DFT results

alpha-Al<sub>2</sub>O<sub>3</sub> in R-3c, ruthenium-on-aluminum substitution (Ru<sub>Al</sub>), charge 0, spin 1/2, about C3 symmetry, nucleus: Al with 6 O at 1.85 to 1.97 Å, 2.81 Å from the atom with the most spin, mean of 3 alike
functional: HSE
²⁷Al nuclear quadrupole coupling constant (NQCC): -1.65 MHz
asymmetry of the EFG tensor: 0.60
net spin within the atom's Voronoi cell: 0.001 electrons